First-principles data

B3LYP-D4/C-PCM with 12 explicit outer waters predicts that aqueous-phase [Mn(HO₂)₂(H₂O₂)(OH)(H₂O)₂] (octahedral, quintet, ligand bound by 2 O and 1 OH, protonated at O ×3 and coordinated O; ligand, in any protonation state: peroxide) has a Mn–O(ligand) distance (mean) of 1.911 Å, a mean bond length from Mn to the ligand's OH of 2.520 Å, an average Mn–OH bond length of 1.917 Å, an average Mn–Ow bond distance of 2.126 Å, a number of hydrogen bonds donated to outer-sphere water molecules of 7 and a hydrogen-bond number NHB (donor: outer waters, acceptor: solute) of 8.
B3LYP-D4/C-PCM with 12 explicit outer waters gives aqueous [Mn(HO2)3(H2O)3]⁻ (octahedral, sextet, ligand bound by 2 O and 1 OH, protonated at O ×2 and coordinated O; ligand, in any protonation state: peroxide) a Mn–O(ligand) distance (mean) of 2.146 Å, a mean bond length from Mn to the ligand's OH of 2.268 Å, an average Mn–Ow bond distance of 2.260 Å, a number of hydrogen bonds donated to outer-sphere water molecules of 6 and a hydrogen-bond number NHB (donor: outer waters, acceptor: solute) of 8.